Computed values

B3LYP-D4/C-PCM with no outer waters run on [RuO(HO2)(O2)(OH)(H2O)](aq), trigonal bipyramidal, triplet, ligand bound by 2 O, protonated at O; ligand, in any protonation state: peroxide (remark: a ligand is largely a radical, so the oxidation state is only formal) finished: shortest bond length from Ru to the ligand's O = 1.866 Å, longest bond length from Ru to the ligand's O = 2.016 Å, bond length from Ru to oxo = 1.689 Å, bond length from Ru to hydroxide = 1.866 Å, bond length from Ru to water = 2.149 Å